Calculated properties

Co6ZnGeC2 [P4/mmm] by LDA => mean density of states in a window of roughly ±0.2 eV centred on EF 0.564 states/eV per atom
NbCsS3 [Pm-3m] by rSCAN => mean density of states in a window of roughly ±0.2 eV centred on EF 0.370 states/eV per atom
SnPb3Ca2Sb2 [P-4m2] by LDA => mean density of states in a window of roughly ±0.2 eV centred on EF 0.556 states/eV per atom
RuZrC [P-62m], (11-20) biaxial strain, ε = -1.2% by GGA-PBEsol => mean density of states in a window of roughly ±0.2 eV centred on EF 0.518 states/eV per atom
TaPF [Cmmm] by LDA => mean density of states in a window of roughly ±0.2 eV centred on EF 0.420 states/eV per atom
ReWSe4 [P-6m2] by r²SCAN => mean density of states in a window of roughly ±0.2 eV centred on EF 0.366 states/eV per atom, DOS spin polarization near EF 75.40 %, largest local spin magnetic moment μ_spin 0.897 Bohr magnetons
ordered ZrSe1.5Te0.5 [Cm], (100) biaxial strain, ε = -1% by r2SCAN+D3(BJ) (remark: doubtful) => mean density of states in a window of roughly ±0.2 eV centred on EF 0.053 states/eV per atom
PbGeO3 [Pm-3m] by MS2 (remark: doubtful) => mean density of states in a window of roughly ±0.2 eV centred on EF 0.025 states/eV per atom
Al2Cu5Ni [R-3m], (11-20)-plane biaxial strain: -3%, cell clamped out of plane by WC => mean density of states in a window of roughly ±0.2 eV centred on EF 0.297 states/eV per atom, strain energy 29.01 meV per atom, average in-plane stress (tensile positive) -14.01 GPa
TaHfC2 [P4/mmm] by LDA => mean density of states in a window of roughly ±0.2 eV centred on EF 0.267 states/eV per atom, average electron speed at the Fermi level 7.983 10⁵ m/s
WAl [Cmmm] by GGA-PBEsol => mean density of states in a window of roughly ±0.2 eV centred on EF 0.469 states/eV per atom, average electron speed at the Fermi level 7.098 10⁵ m/s
Au2Bi5 [I4/mmm], at 8 GPa by LDA => mean density of states in a window of roughly ±0.2 eV centred on EF 0.514 states/eV per atom